Calculated properties

HISS run on an O vacancy with added 2 F near the interface of amorphous HfO2 on amorphous In2O3, 5.4 Å into the amorphous HfO2 from interface 1 (remark: one site in one model; shallow levels aren't counted) finished: stable charge across the gap of amorphous In2O3 = 0.00 e